| Compound | Space group | Case | Theory | Computed band gap [eV] | expt. |
|---|---|---|---|---|---|
| ordered Mg0.75Cd0.125Zn0.125S | Cmmm | - | HSE06@PBE | 1.99 | - |
| indium aluminum antimonide InAl5Sb6 | P31m | +2.4% equibiaxial strain in (10-10) | GLLB-SC | 1.25 | - |
| RbGeBrI2 | Cm | - | GW (G0W0 from PBE) | 1.30 | - |
| YGa2N3 | Cm | - | DFT (r2SCAN) | 1.59 | - |
| ordered Sc0.5Al0.5N | C2/m | +0.8% equibiaxial strain in (010) | B3LYP | 2.39 | - |
| Mo2GaC MAX phase | P63/mmc | - | DFT (PBEsol) | 0.00 | band gap 0 eV (MAX phase, a metal, no gap) |
| K3Cl2Br | P-3m1 | -1% biaxial strain in the (0001) plane | LDA (VWN) | 4.10 | - |
| ordered Ge0.5Si0.5O2 | Cmmm | fixed ZrSiO4 cell | hybrid DFT (HSE06) | 2.34 | - |